{"compound": "NH2NH adsorbate on Rh(111) precovered with acetylacetonate (acac) at an areal density of 1.3 nm⁻²", "system": "1.57 nm² cell, acac: acetylacetonate", "method": "rev-vdW-DF2", "shortest N–Rh bond length between adsorbate and surface [Å]": 2.07, "length of the longest N-H bond within the adsorbed species [Å]": 1.04, "N–N bond distance in the adsorbate [Å]": 1.45}